Simulation summary

compound  system  method  remark  log10 of the net rate per site in s⁻¹, ignoring competing reactions (150 °C)  log10 of the net rate per site in s⁻¹, ignoring competing reactions (250 °C)  log10 of the net rate per site in s⁻¹, ignoring competing reactions (350 °C)
amorphous SiO2 with 4.1 OH per nm²  reaction O-H* + HfCp(NMe2)3 → O-Hf(C5H5)(NMe2)2* + HNMe2 (HfCp(NMe2)3 = (cyclopentadienyl)tris(dimethylamido)hafnium) at a full inhibitor layer of pivalic acid (bound by tBuCOOH + OH* → C5H9O2* + H2O; 2.8 per nm²), 1.45 nm² cell, gas at 10 Pa  transition-state theory on r²SCAN+rVV10  not checked against measurements; a spectator ligand has slipped on or left its metal; one patch of a glass that a learned potential made; the slab has a lower form; with estimated vibrations  -13.7  -12.3  -11.3